| Crystal | Symmetry | System | Functional | Remark | Hole mass (harmonic mean over directions) [m_e] |
|---|---|---|---|---|---|
| RbPH | P1, no. 1 | - | PBEsol | doubtful | 2.355 |
| Ruddlesden-Popper Sr2TiO4 | I4/mmm | +4.5% uniaxial strain along [110] | PBEsol+U | doubtful | 1.552 |
| C₅H₃Br₂N | Fmm2, no. 42 | - | r2SCAN+D3(BJ) | - | 1.335 |
| Pb₂SnTiO₆ | Fm-3m, no. 225 | +2.25% biaxial strain in the (001) plane, other dimensions held | PBEsol | doubtful | 0.510 |